Simulation summary

We ran r2SCAN on the (0001) face of C14 YOs2 [No. 194] (top layer a half-occupied layer of Os, then Y) and found that its mean in-plane tensile surface stress is 0.2 N/m.
We ran r2SCAN on the (01-12) face of nowackiite (Cu6Zn3As4S12) (top layer CuS, then CuS and Zn) and found that its work function Φ is 5.20 eV.
When the (010) face of BaZn(CN2)2 [No. 61] (top layer N, then Ba, from the bulk band edges) is calculated with r2SCAN, the valence band maximum below the vacuum level is 4.73 eV.
When a Ba vacancy (VBa) in Ba2TiOF6 [No. 9] (4a (0, 0.12, 0)) is calculated with r2SCAN with HSE06 band edges (remark: further charges may be stable), the unpaired-spin count for q = +2 is 0.00, the unpaired-spin count for q = +1 is 1, the unpaired-spin count for q = -1 is 1 and the unpaired-spin count for q = -2 is 0.00.
When the (010) face of MgSn2F6 [No. 14] (top layer F, then F and SnF) is calculated with r2SCAN, the position of filled surface states above the valence band edge is 0.23 eV and the mean in-plane tensile surface stress is 0.1 N/m.
We ran HSE06 on a random substitutional alloy of BaBi0.25Zr0.75O3 [No. 221] and found that its computed E_gap is 1.37 eV.
We ran r2SCAN+rVV10 on the (011) face of Ba3SnO [No. 74] (top layer a half-occupied layer of O, then Ba) and found that its mean in-plane tensile surface stress is 0.0 N/m.
When Mg3WN4 [No. 31] is calculated with r2SCAN with HSE06 band edges (remark: only lower bounds), the Fermi-level limit for hole doping measured upward from the top of the valence band is 0.74 eV and the EC − EF at the n-type dopability limit is 0.14 eV.
When the Zr–Mg complex (ZrHf–MgHf) in o-hafnium(IV) oxide [No. 29] is calculated with HSE06 (remark: the host may rearrange around Mg_Hf(0)), the complex binding energy (positive means attraction) for neutral defects is 0.53 eV.
We ran r2SCAN+rVV10 on the (210) face of NaCl-type sodium bromide (top layer NaBr, then NaBr) and found that its surface relaxation Δz of the outer Na atoms (relative to the slab center, outward positive) is -0.13 angstrom and its surface relaxation Δz of the outer Br atoms (relative to the slab center, outward positive) is 0.06 angstrom.
When Rb on Ba's site in RbBaScSi3O9 [P21/c] is calculated with r2SCAN with HSE06 band edges (remark: further charges may be stable), the acceptor ionization energy (-1/0) is 1.53 eV and the (-1/0) CTL below the CBM is 4.97 eV.
When Cu2MoS4 (copper(I) tetrathiomolybdate) [No. 111] is calculated with r2SCAN+rVV10, the χ (monolayer) is 4.54 eV, the monolayer thickness between outermost atomic centers is 2.58 angstrom, the monolayer strain on release from the crystal is 0.0 %, the repeat distance per layer in the bulk is 5.17 angstrom and the shortest interlayer contact distance d_min is 3.65 angstrom.
We ran HSE06 on the (211) face of B2 barium monoselenide (top layer a half-occupied layer of BaSe, then BaSe, from the bulk band edges) and found that its conduction band minimum below the vacuum level is 2.23 eV. When BaSe (cubic, Fm-3m) is measured, the electron affinity is 0.95 eV (298 K).
We ran r2SCAN with HSE06 band edges on Sn-site Cr (CrSn) in In4Sn3O12 [No. 1] (1a (0.4, 0.69, 0.86)) and found that its (+1/+2) CTL above the VBM is 1.40 eV, its (+1/+2) CTL below the CBM is 1.34 eV, its (0/+1) CTL above the VBM is 1.81 eV, its donor ionization energy (0/+1) is 0.93 eV, its acceptor ionization energy (-1/0) is 2.43 eV and its (-1/0) CTL below the CBM is 0.32 eV.
When the (20-1) face of Ag2PbO2 (silver plumbite) [No. 15] (top layer a half-occupied layer of PbO2, then 2 Ag, PbO2 and 2 Ag, from the bulk band edges) is calculated with r2SCAN, the conduction band minimum below the vacuum level is 4.24 eV.
When N on Se's site in Mg3Se2S [Cc] (site 4a at 0.38 0.25 0.63) is calculated with HSE06, the acceptor ionization energy (-1/0) is 0.88 eV and the (-1/0) CTL below the CBM is 2.97 eV.
We ran r2SCAN+rVV10 on NiMnTe4 [No. 10] and found that its exfoliation energy (E_exf) is 28.3 meV Å⁻², its E_exfol/atom is 124 meV atom⁻¹, its monolayer density of states at the Fermi level is 0.54 per eV per atom, its single-layer work function Φ is 4.79 eV and its single-layer total magnetization is 2.82 μB per formula unit.
When substitutional P (PC) in diamond (carbon) is calculated with HSE06, the no-phonon line energy for hole trapping by the defect in charge state 0 is 4.69 eV, the dFC (hole capture, initial charge state 0) is 0.10 eV, the mean phonon energy ħω for hole capture at q = 0 is 107 meV, the lower bound on the electron–phonon coupling strength (Huang–Rhys S) for hole capture at defect charge 0 is 0.9, the classical energy barrier for hole capture by multiphonon emission at charge 0 is 54.06 eV and the Eem (radiative h⁺ capture, initial charge 0) is 4.59 eV.
We ran r2SCAN+U on the (01-1) surface of SrZnCr(PO4)2 [P-1] (ending in 2 O over O and Cr) and found that its surface relaxation Δz of the outer O atoms (relative to the slab center, outward positive) is 0.04 angstrom.
We ran r2SCAN with HSE06 band edges on a Ca interstitial (Ca_i) in calcium metagermanate perovskite [No. 62] (Δμ at the growth limit of lowest defect ΔHf) (remark: further charges may be stable) and found that its defect formation energy with EF halfway between the VBM and CBM is 5.22 eV.
We ran HSE06 on the Zr–Sr complex (ZrLa–SrLa) in A-type lanthanum sesquioxide (remark: shallow levels aren't counted) and found that its most negative stable charge state is -2 e.
When the (110) face of CeOs4B4 [No. 86] (top layer a half-occupied layer of Ce, then B) is calculated with r2SCAN, the work function Φ is 3.17 eV.
We ran HSE06 on the (001) face of KBaAsO4 [No. 62] (top layer Ba, then 2 O, from the bulk band edges) and found that its valence band maximum below the vacuum level is 5.83 eV.
We ran HSE06 on Zn vacancy in ZnTe [F-43m] (remark: shallow levels aren't counted) and found that its highest stable charge state is 0 e and its most negative stable charge state is -2 e.
We ran r2SCAN on the (11-20) face of AlGeO3 [No. 162] (top layer 2 O, then O, from the bulk band edges) and found that its conduction band minimum below the vacuum level is 4.44 eV.
When a N vacancy (VN) in C18H6F6N2O4 [No. 14] is calculated with HSE06, the (0/+1) CTL above the VBM is 0.25 eV, the donor ionization energy (0/+1) is 3.14 eV, the acceptor ionization energy (-1/0) is 2.66 eV and the (-1/0) CTL below the CBM is 0.73 eV.
We ran HSE06 on the (10-1) face of YWN3 [No. 11] (top layer N, then Y, from the bulk band edges) and found that its valence band maximum below the vacuum level is 5.27 eV.
We ran r2SCAN with HSE06 band edges on Al-site Ti (TiAl) in Al2Si2O7 [No. 12] (remark: The perfect crystal gains by a distortion that a defect or a carrier set off in another calculation, so it is probably unstable at 0 K, and these numbers are for the undistorted form; Its formation energy is below zero at every Fermi level, so either the crystal takes up this defect in bulk, or a competing phase that would limit it isn't listed) and found that its unpaired-spin count for q = +1 is 0.00, its unpaired-spin count for q = 0 is 1, its unpaired-spin count for q = -1 is 2 and its unpaired-spin count for q = -3 is 2.
We ran r2SCAN on the (331) face of half-Heusler HfIrSb (top layer Sb, then Ir, from the bulk band edges) and found that its valence band maximum below the vacuum level is 4.61 eV.
When RbNpBr6 [No. 12] is calculated with r2SCAN+rVV10, the enthalpy of formation is -1.50 eV/atom.
We ran HSE06 on S-site Cl (ClS) in low-temperature germanium disulphide [No. 43] (16b (0.09, 0.27, 0.41)) and found that its (0/+1) CTL above the VBM is 1.97 eV, its donor ionization energy (0/+1) is 1.55 eV, its acceptor ionization energy (-1/0) is 2.27 eV and its (-1/0) CTL below the CBM is 1.26 eV.
We ran HSE06 on the (21-30) surface of CdS [P63mc] (ending in CdS over CdS, from the bulk band edges) and found that its valence band maximum below the vacuum level is 6.78 eV. As measured, CdS (phase not stated) has an ionisation energy of 7.26 eV (photothreshold).